Calculated properties

Calculations on vanadium-doped 2H-WSe2 (P63/mmc) at a doping concentration of 2.0×10²¹ cm⁻³ (12.5% of W sites) (non-SOC calculation, bulk layered phase, ordered array of charge-neutral dopants, undoped lattice constants from r2SCAN+rVV10) with LAK on r²SCAN+rVV10 geometries (remark: the same calculation in HSE06 missed its lab check) yield a hole optical mass from rigid-band filling of the pure host to the same carrier concentration of 0.881 m_e and an unscreened plasma energy of the undoped host in the rigid-band approximation at the same hole concentration of 1.78 eV. With TASK on r²SCAN geometries, we obtain for BAs (F-43m) at 3.12% Cd occupancy of the B site (1.1×10²¹ Cd atoms per cm³) (periodic dopants in the neutral charge state, lattice vectors of the r2SCAN-relaxed undoped host, spin-orbit effects omitted) (remark: the same calculation in HSE06 missed its lab check) a hole optical mass from rigid-band filling of the pure host to the same carrier concentration of 0.311 m_e and an unscreened plasma energy of the undoped host in the rigid-band approximation at the same hole concentration of 2.25 eV. With LAK on r²SCAN geometries, we obtain for substitutionally Se-doped InAlP2 (P-4m2, 3.12% of P sites, 6.8×10²⁰ cm⁻³) (chemically ordered alloy, periodic neutral impurities, r2SCAN lattice of the undoped host, spin-orbit coupling neglected) (remark: the same calculation in HSE06 missed its lab check; the sampled k-points may miss some valleys) an electron effective mass from the plasma frequency (undoped host in jellium, same n) of 0.463 m_e and an unscreened ωp of the jellium-compensated pristine host at equal electron concentration of 1.42 eV. With TASK on r²SCAN geometries, we obtain for P-4m2 GaAlAs2 with 3.4×10²⁰ Se atoms/cm³ occupying 1.56% of the As positions (chemically ordered alloy, periodic neutral impurities, r2SCAN lattice of the undoped host, spin-orbit coupling neglected) (remark: the same calculation in HSE06 missed its lab check; the sampled k-points may miss some valleys) an electron effective mass from the plasma frequency (undoped host in jellium, same n) of 0.281 m_e and an unscreened ωp of the jellium-compensated pristine host at equal electron concentration of 1.30 eV. With TASK on r²SCAN geometries, we obtain for BAs (F-43m) at 3.12% C occupancy of the As site (1.1×10²¹ C atoms per cm³) (periodic dopants in the neutral charge state, lattice vectors of the r2SCAN-relaxed undoped host, spin-orbit effects omitted) (remark: the same calculation in HSE06 missed its lab check) a hole optical mass from rigid-band filling of the pure host to the same carrier concentration of 0.311 m_e and an unscreened plasma energy of the undoped host in the rigid-band approximation at the same hole concentration of 2.25 eV. Calculations on AlSb (F-43m) with Si on 3.12% of the Sb sites (5.4×10²⁰ cm⁻³) (periodic array of neutral dopants, at the undoped r2SCAN+rVV10 lattice, no spin-orbit coupling) with TASK on r²SCAN geometries (remark: the same calculation in HSE06 missed its lab check) yield a hole optical mass from rigid-band filling of the pure host to the same carrier concentration of 0.409 m_e and an unscreened plasma energy of the undoped host in the rigid-band approximation at the same hole concentration of 1.34 eV.